Calculated properties

SCAN predicts that V6PdPt (Pm-3) has a density of states within about 0.2 eV of the Fermi level of 1.371 states/eV per atom.
HSE06+D3 gives RuO4 (C2/c) ((001)-plane biaxial strain: +2%, cell clamped out of plane) a calculated smallest direct gap of 3.965 eV, an energy relative to the unstrained cell of 0.109 meV/atom and a mean in-plane stress, positive in tension of 0.409 GPa.
HSE gives SrBa3Au4 (P3m1) an elastic constant C33 of 18.21 GPa, an elastic constant C44 of 3.89 GPa, a Poisson's ratio (Hill average) of 0.349, a longitudinal speed of sound in a polycrystal of 2.073 km/s, a transverse speed of sound in a polycrystal of 0.998 km/s and an elastic Debye temperature of 97.09 K.
r2SCAN+D3(BJ) gives TlGaSeTe (R3m) (remark: without LO-TO splitting) a highest zone-center phonon frequency of 241 cm-1.